Simulation summary

Crystal, Space group, Case, Theory, Result, experiment
Sr2ZnP2, I4/mmm, -, r²SCAN, cell volume per atom 30 Å³ per atom, -
Ba3(AsO4)2, R-3m, -, HSE06, enthalpy of formation -2.4 eV per atom, "formation enthalpy -3421.7 kJ/mol, or -2.728 eV/atom (298.15 K)"
Ba4OF6, "P42/nmc, no. 137", -, HSE06, calculated smallest valence-to-conduction band separation at the same k-point 5.08 eV; ρ 4.75 g cm⁻³; E_hull (compound itself excluded from the hull) 12 meV per atom, -
Rb6Au2Se, "R-3m, no. 166", (0001) face, r2SCAN+rVV10, surface energy per unit area 0.1 J/m², -
KNa2BO3, "Pmmn, no. 59", -, "diffusion Monte Carlo on cohesion (with LDA's fixed nodes, against r2SCAN)", ΔE_coh (DMC − DFT) 0.00 eV per atom, -
Ca4ZnO5, I4, -, r2SCANh, calculated band gap 4.8 eV, -
Na2BaTa2O7, I4/mmm, -, r²SCAN, ρ 6.66 g cm⁻³; E_hull (compound itself excluded from the hull) 27 meV per atom; cohesive energy 6.27 eV per atom, -
Ba2La2Cu2Ti2O11, "P4/mmm, no. 123", -, r2SCAN+U, net magnetization 0.0 Bohr magnetons per atom, -
V5B6, Cmmm, -, r²SCAN, net magnetization 0.0 Bohr magnetons per atom, -
InTeS, "P21/c, no. 14", -, r2SCAN+rVV10, compression modulus 30 GPa, -
Sr2Ni8P, Amm2, -, r²SCAN, shear modulus G 54 GPa; Young's modulus of elasticity 140 GPa, -
LaRhGe2, "Cmcm, no. 63", -, the RPA on the bulk modulus (on r2SCAN's orbitals), bulk modulus in the random-phase approximation 112.6 GPa, -
In6WO12, "R-3, no. 148", no spin, r²SCAN, enthalpy of formation -1.9 eV per atom, -
PdCdSb, "F-43m, no. 216", -, the RPA on a second structure type (on r2SCAN's orbitals), RPA relative energy of the ZrBeSi-type structure 233 meV per atom, -
Y3Ag, "Pnma, no. 62", -, r²SCAN, net magnetization 0.0 Bohr magnetons per atom, -
SrCaSn, "Pnma, no. 62", (001) face, r²SCAN, surface energy per unit area 0.7 J/m², -